DFT results

[r²SCAN] ZnHgLi₂F₈ (space group No. 12): calculated Eg^SOC = 0.00 eV
[r2SCAN+rVV10] IrAg₂KBr₈ (space group No. 2): calculated Eg^SOC = 0.00 eV
[HSE06] Tm₃SmLi₄Te₈ (space group No. 166) (remark: 4f levels left out): calculated Eg^SOC = 1.27 eV
[r²SCAN] AuCuY₂ (space group No. 11): calculated Eg^SOC = 0.00 eV